crystal; symmetry; system; method; result
ErIr₄Mg; F4̄3m; -; HSE12s; cell volume per atom 16.8 Å³ per atom
Ag₂Bi₂CuFr₃; P1̄; P1̄-type order, 33% pairs of dissimilar atoms; HSE06; theoretical band gap 1.44 eV
Cu₂Ta; Fmmm; -; WC; density of states within about 0.4 eV of the Fermi energy 0.744 states/eV per atom
NiIr2Si2; P-3m1; -; TM; cell volume per atom 13.3 Å³ per atom
Mg5In; Amm2; -; HSE06; density of states within about 0.2 eV of the Fermi energy 0.366 states/eV per atom
Sc2STe2; R-3m; -0.8% biaxial strain in the (0001) plane; r2SCAN+rVV10; ε_zz (z normal to the (0001) plane) 0.383 %
CrMnSb2O8; Cmmm; +0.75% shear strain between [010] and [100]; PET-OMat-S (machine-learned potential); "strain energy 0.063 meV atom⁻¹; tangential stress 0.225 GPa"
Co₂OS; Pmmn; -; r2SCAN; cell volume per atom 10.4 Å³ per atom